{"formula": "TiMn2Fe5", "sg": "I4/mmm", "case": "at 10 GPa", "xc": "PBEsol", "remark": "doubtful", "magnetic moment per atom [μB/atom]": 0.5}
{"formula": "MgLa3Ce3Sn", "sg": "P-4m2", "case": "under biaxial strain of +3% in the (110) plane, other dimensions fixed", "xc": "PBEsol", "magnetic moment per atom [μB/atom]": 0.4}